1. InAl3P3As (P3m1): mTASK calculated energy gap 2.63 eV
2. AgCuSn (I4mm, tetragonal): GGA-PBEsol calculated energy gap 0.00 eV
3. MgCd4Hg3S8 (P3m1, trigonal): GGA-PBEsol calculated energy gap 0.35 eV
4. Ta3CrMo2Co3Pt3 (P-1, triclinic): HSE06 hybrid DFT (remark: doubtful: it relaxed to a cell whose proportions differ from the given one's by over 8%) calculated energy gap 0.00 eV
5. Sc4CN (P2/m, monoclinic): HISS calculated energy gap 0.00 eV
6. Pd8CuAu (Cmmm, orthorhombic): HSE06 hybrid DFT calculated energy gap 0.00 eV
7. GaAlN2 (R-3m, rhombohedral), P = 6 GPa: TPSSh calculated energy gap 3.58 eV
8. AgAlS2 (R-3m): HSE06 hybrid DFT calculated energy gap 2.68 eV; vs measured: AgAlS2 (chalcopyrite, I-42d): band gap = 3.13 eV
9. Sr2CdO3 (Immm, orthorhombic), lattice fixed to that of Ca2CdO3: AM05 calculated energy gap 2.44 eV
10. magnesium telluride (P-3m1, trigonal): HSE06+D3(BJ) calculated energy gap 2.70 eV; vs measured: MgTe (phase not stated): band gap = 3.49 eV
11. YAlN2 (P3m1, trigonal), +1.5% uniaxial strain parallel to [1-100]: HSE06 hybrid DFT calculated energy gap 2.87 eV
12. Ta2Ti3CN4 (P3m1, trigonal): PBEsol+SOC calculated energy gap 0.00 eV
13. ZnS (R3m), +1.5% biaxial strain in the (0001) plane: r2SCAN+D3(BJ)-ATM calculated energy gap 2.66 eV; vs measured: unstrained ZnS (phase not stated): band gap = 3.68 eV (300 K, direct)
14. PtSSe (C2/m), +1.2% biaxial strain in the (100) plane: optPBE-vdW calculated energy gap 0.60 eV
15. CaAl2Te4 (P4/nbm, tetragonal), +1% equibiaxial strain in (001), other strain components zero: GGA-PBEsol calculated energy gap 1.20 eV
16. gamma-indium(II) selenide (R3m, rhombohedral): LDA (VWN) calculated energy gap 0.18 eV; vs measured: band gap = 1.25 eV (γ, single crystal, 298 K, PL peak energy, exfoliated multilayer flake about 20 nm thick, photoluminescence)
17. Ga2AlP2Sb (I-4m2, tetragonal), P = 1.5 GPa: HSE06 hybrid DFT calculated energy gap 1.35 eV
18. Sr2SnPbSi (Pm, monoclinic), under biaxial strain of +1.2% in the (010) plane: GGA-PBEsol calculated energy gap 0.00 eV
19. Sn3SeS5 (R3, rhombohedral): rVV10 calculated energy gap 0.81 eV
20. MgY3Si2 (P4/mmm, tetragonal): HSE06 hybrid DFT calculated energy gap 0.00 eV
21. YFe2GeSi (I4mm, tetragonal): HISS (remark: doubtful: it relaxed to a cell whose proportions differ from the given one's by over 8%) calculated energy gap 0.00 eV
22. barium fluorotitanate (R-3m, rhombohedral), +1.2% uniaxial strain parallel to [11-20]: B3PW91 calculated energy gap 6.85 eV
23. BaBiAsO6 (P312): HSE06 hybrid DFT calculated energy gap 3.19 eV
24. Nb7Au (P4/mmm, tetragonal), P = 4 GPa: optPBE-vdW calculated energy gap 0.00 eV